PBEsol predicts that Ti2Nb3CN4 [Immm, #71] ((010)-plane biaxial strain: +1.2%) has a maximum first-shell N–neighbour separation r_max of 2.220 angstrom and an out-of-plane strain ε⊥ for the (010) orientation of -0.500 %. r2SCAN predicts that SiGe5N8 [Pm, #6] ((001)-plane biaxial strain: -0.75%) has a maximum first-shell N–neighbour separation r_max of 1.865 angstrom and an out-of-plane strain ε⊥ for the (001) orientation of 0.573 %. rev-vdW-DF2 predicts that boron nitride (BN) [Fmm2, #42] ((010)-plane biaxial strain: +0.75%) has a maximum first-shell N–neighbour separation r_max of 1.460 angstrom and an out-of-plane strain ε⊥ for the (010) orientation of 0.063 %. PBEsol predicts that Ti2CN [Pmmn, #59] (uniaxial strain ε = +1.6% along [100]) has a maximum first-shell N–neighbour separation r_max of 2.153 angstrom and an average strain perpendicular to the loading direction of -0.324 %. PBE gives Ti3W2VN6 [Amm2, #38] a maximum first-shell N–neighbour separation r_max of 2.185 angstrom. PBE gives Fe2GaN3 [Imm2, #44] ((100)-plane biaxial strain: +2.4%) a maximum first-shell N–neighbour separation r_max of 2.034 angstrom and an out-of-plane strain ε⊥ for the (100) orientation of -1.831 %. PBE gives GeSi5N8 [Pm, #6] ((001)-plane biaxial strain: -1.6%) a maximum first-shell N–neighbour separation r_max of 1.836 angstrom. PBE predicts that Ti2N2O [Cmc2_1, #36] has a maximum first-shell N–neighbour separation r_max of 1.930 angstrom.